Simulation summary

CuPtO2 (Pmna) | DFT-r2SCAN | largest atomic moment: 0.58 μB | magnetisation: 0.00 T | lead of parallel spins over the best other order: -33 meV per magnetic atom
SbTeS3 (P21/m) | r2SCAN+rVV10, with independent particles | film's extinction coefficient k at 193 nm: 1.72 | film's refractive index n at 193 nm: 1.31
Hf$_2$MoPd intermetallic (Fm-3m) | DFT-r2SCAN | bulk modulus: 171 GPa
pyrochlore Y$_2$Hf$_2$O$_7$ (Fd-3m) | AMSET without the carriers' screening of phonons (r2SCAN's bands fitted to HSE06's, with spin-orbit coupling) | mobility of electrons at 900 K by AMSET: 4 cm²/(V s) | peak power factor with electrons at 900 K by AMSET: 1.7 μW/(cm K²) | Seebeck coefficient with 10¹⁹ electrons per cm³ at 900 K by AMSET: -358 μV/K | peak figure of merit with electrons at 900 K for an assumed lattice: 0.14 | mobility of electrons at 900 K by AMSET along the second-best axis: 4 cm²/(V s) | rate at which polar phonons scatter electrons in the pure crystal at 900 K: 618.1 per ps
Sr$_2$Ni intermetallic (Pnma) | r2SCAN+rVV10 | energy of formation: 0.02 eV/atom
La$_2$ZnSnBi$_3$ intermetallic (P-4m2) | r2SCAN+rVV10 | density: 8.64 g/cm³ | energy above competing phases: 47 meV/atom | cohesive energy: 3.73 eV/atom | states at Fermi level: 0.40 per eV per atom
titanium tin silicide Ti$_4$SnSi$_3$ (P2$_1$/m) | r2SCAN, at 300 K with vibrations | volume at 300 K with vibrations by r2SCAN: 16.31 Å³ per atom
orthorhombic FeGaO$_3$ | r2SCAN+U | energy of formation: -1.93 eV/atom
Ga2S (P-3m1) | r2SCAN+rVV10 | volume: 18.4 Å³/atom
Zn$_4$Se$_3$S (Pmn2$_1$) | r2SCAN+rVV10 | net moment: 0.00 μB/atom
silver magnesium gallium selenide AgMgGaSe$_3$ (Cm) | r2SCAN+rVV10 | density: 4.84 g/cm³ | energy above competing phases: 37 meV/atom | cohesive energy: 3.48 eV/atom
scandium iron boride Sc$_3$Fe$_7$B$_2$ (P6$_3$/mmc) | DFT-r2SCAN | density: 5.96 g/cm³ | energy above competing phases: 49 meV/atom | cohesive energy: 5.02 eV/atom | states at Fermi level: 0.37 per eV per atom
(121)-oriented Hg$_5$O$_4$Br$_2$ surface (Ibam) | DFT-r2SCAN | surface energy: 0.29 J/m2
Tb$_6$RhCd$_5$ intermetallic (Immm) | r2SCAN, with independent particles | film's extinction coefficient k at 193 nm: 1.86 | film's refractive index n at 193 nm: 1.20 | thickness for an optical density of 3 at 193 nm: 60 nm
copper iron oxide CuFeO$_3$ (Pnma) | r2SCAN+U | volume: 11.4 Å³/atom
(110)-oriented gamma-Li$_3$PS$_4$ surface | r2SCAN+rVV10 | ionization energy: 6.00 eV
promethium niobium nitride Pm$_3$Nb$_2$N$_6$ (I4/mmm) | DFT-r2SCAN | density: 7.37 g/cm³ | energy above competing phases: -12 meV/atom | states at Fermi level: 0.13 per eV per atom
Ag3Al4 (R-3m) | DFT-r2SCAN | density: 6.22 g/cm³ | energy above competing phases: 14 meV/atom | cohesive energy: 3.30 eV/atom | states at Fermi level: 0.29 per eV per atom
ZnBeO2 (Pna21) | DFT-HSE06 | calculated band gap: 4.78 eV
samarium thorium nitride SmTh$_3$N$_4$ (Pm-3m) | DFT-r2SCAN | energy of formation: -1.75 eV/atom
Ba$_7$LaRh$_3$ intermetallic (Cm) | vdW-DF-cx | energy of formation: -0.22 eV/atom
tin tungsten oxide SnWO$_4$ (P2$_1$3) | r2SCAN, of the electrons alone, at long wavelengths | birefringence: 0.000 | refractive index: 2.003
GeSi$_7$ (P-43m), temperature: 300 | DFT-HSE06 | lattice thermal conductivity in its best direction at 300 K by the Boltzmann equation in HSE06: 70.88 W/(m K) | mean lattice thermal conductivity with one isotope of each element at 300 K by the Boltzmann equation in HSE06: 78.97 W/(m K) | share of the heat-carrying phonons' scattering that is by four-phonon collisions at 300 K by the Boltzmann equation in HSE06: 5.0 % | free path beyond which half of the heat is carried at 300 K by the Boltzmann equation in HSE06: 362.6 nm | lattice thermal conductivity along a at 300 K by the Boltzmann equation in HSE06: 70.88 W/(m K) | lattice thermal conductivity along b at 300 K by the Boltzmann equation in HSE06: 70.88 W/(m K)
CaNiSi2O6 (C2/c) | r2SCAN+U | shear modulus: 70 GPa | Young's modulus: 176 GPa